When the (110) In$_4$NiCa surface in Cmcm, No. 63 (d$_{slab}$ = 8.5 Å) is calculated with HISS, the computed energy gap is 0.00 eV.
When Ru$_2$Sc$_3$Mg in P4/mmm, No. 123 is calculated with r2SCAN, the density of states N(E) averaged over approximately E$_F$ ± 0.4 eV is 0.542 states/eV per atom.